First-principles data

When a surface Ti atom (bonded to H and 8 Si; level with the adsorbate-free surface's top heavy atom) beside intact adsorbed SiHMe3 on bare C54-phase TiSi2(001) (coverage 0.64 per nm²) is calculated with RPBE ΔSCF on r2SCAN+rVV10 geometries (remark: its lab check passed, but had no case like this; the thin slab distorts; the surface is metastable, as it has a lower form; at best metastable, as a reacted form is lower), the Ti 2p3/2 relative binding energy (substrate line set to zero) is 0.40 eV.